First-principles data

r2SCAN predicts that an O atom (bonded to 2 In and 2 Zn; 2.74 Å from the defect) at an O vacancy holding two H (charge +2; as one H on metal and a hydroxyl; the missing O was bonded to 2 Ga and 1 Zn; nearest metals Ga at 1.8 Å, Zn at 1.9 Å, Ga at 2.4 Å, In at 2.8 Å and Zn at 3.6 Å) in amorphous InGaZnO₄ generated with a cooling rate of 270 K/ps (remark: not checked against measurements; a learned potential made the glass; includes a lasting rearrangement of the glass; without the cell's charged background, about 0.2 eV higher per unit of positive charge; with the core hole its sign may differ) has an initial-state O 1s core-level binding energy shift relative to the O average in the defect-free film of 0.25 eV and an initial-state O 1s core-level binding energy shift relative to the same atom in the defect-free structure of 0.11 eV.
HSE06-D3(BJ)//r²SCAN+rVV10 predicts that the reaction O-H* + Mo(NtBu)2(NMe2)2 → O-Mo(NtBu)2(NMe2)* + HNMe2 (Mo(NtBu)2(NMe2)2 = bis(tert-butylimido)bis(dimethylamido)molybdenum) at a full inhibitor layer of (dimethylamino)trimethylsilane (bound by SiMe3(NMe2) + H* → SiC3H9* + C2H7N; 2.8 per nm²) on a-SiO₂ slab with 4.1 surface OH per nm² (1.45 nm² cell) (remark: not checked against measurements; one patch of a glass that a learned potential made; the slab has a lower form) has a saddle-point energy relative to the isolated reactants of 1.57 eV, an activation energy Ea referenced to the adsorbed state of 2.30 eV, a reaction energy to the adsorbed products, relative to the separated reactants of 1.56 eV and a ΔE_rxn (separated reactants → separated products) of 0.95 eV.
HSE06 predicts that a bromine atom occupying an oxygen lattice site in monoclinic HfO₂ [P2₁/c] (on the O site with 3 Hf neighbours at a mean 2.08 Å, net spin 1 μB at charge 0 and 0 μB at charge -1) (remark: the host also self-traps holes; such energies were too low in their lab check) has a vertical emission energy for radiative hole capture at charge state -1 of 4.82 eV.